Simulation summary

Sc2PdSi3 [Cm, monoclinic] by DFT-r2SCAN => imaginary part of the interband dielectric function at 0.5 eV 81, imaginary part of the interband dielectric function at 0.75 eV 65, imaginary part of the interband dielectric function at 1 eV 42, imaginary part of the interband dielectric function at 1.25 eV 32, imaginary part of the interband dielectric function at 1.5 eV 27, imaginary part of the interband dielectric function at 2 eV 19